Simulation summary

When a Ga atom (bonded to 4 O; 3.26 Å from the defect) at interstitial H (charge -1; as H on metal; nearest metals Zn at 1.7 Å, In at 2.1 Å, Zn at 2.9 Å, In at 2.9 Å and Ga at 3.3 Å) in amorphous InGaZnO4 of low density (4.75 g/cm³) is calculated with r2SCAN (remark: not checked against measurements; a learned potential made the glass; usually not the lowest form at this charge; without the cell's charged background, about 0.2 eV higher per unit of positive charge; with the core hole its sign may differ), the initial-state Ga 1s binding-energy shift (relative to its element's mean in the defect-free film) is -0.13 eV and the initial-state Ga 1s binding-energy shift (relative to the same atom without the defect) is -0.13 eV.